Simulation summary

V4AlTe8 (F-43m) by PBEsol → max. atomic spin moment ms 1.656 μ_B
Ga7P2As5 (R3m), at the lattice parameters of In7P2As5 by PBE → mean NN distance 2.625 Å, average Ga-site bond length (4 nearest neighbors) 2.652 Å
SnGe7S2Se6 (Pm), +0.8% biaxial strain in the (001) plane by rev-vdW-DF2 → a-axis lattice constant 4.390 Å, cell length b 3.917 Å, unit-cell parameter c 22.05 Å, density 5.103 g/cm³, mean NN distance 2.553 Å, shortest Sn nearest-neighbour distance 2.681 Å
CaBe2CS (P3m1) by revPBE (remark: without LO-TO splitting) → top zone-centre optical mode 830 cm⁻¹
Tl3Cu5O4 (C2) by SevenNet-l3i5 (machine-learned potential) (remark: doubtful: it relaxed to a cell whose proportions differ from the given one's by over 8%; without LO-TO splitting) → top zone-centre optical mode 600 cm⁻¹
half-Heusler YbNiSb, +2.4% isotropic strain within the (001) plane by SevenNet-l3i5 (machine-learned potential) → strain energy per atom 10.70 meV per atom, mean in-plane normal stress in the tension-positive convention 3.221 GPa
Ga4C (Pm-3m) by r²SCAN → average volume per atom 16.0 A^3/atom
MgSnO2 (P4mm) by LDA → ΔHf -2.08 eV atom⁻¹
TaNb3N4 (Pmm2), -1% biaxial strain in the (001) plane by PBE → d_max from Nb to its first coordination shell 2.219 Å, (001) out-of-plane strain 0.663 %
ZrCrN2 (P4/mmm) by MACE-MPA-0 (machine-learned potential) → c44 72.83 GPa, isotropic Poisson ratio (VRH) 0.299, isotropic aggregate VP 7.291 km/s, transverse sound velocity vt of the polycrystalline aggregate 3.901 km/s, Debye characteristic temperature from elastic data 588.0 K
ZrGe2SiO8 (Cmmm) by PBEsol (remark: without LO-TO splitting) → top zone-centre optical mode 841 cm⁻¹
Ge2SiC (P3m1), 4 GPa by r²SCAN → average volume per atom 17.1 A^3/atom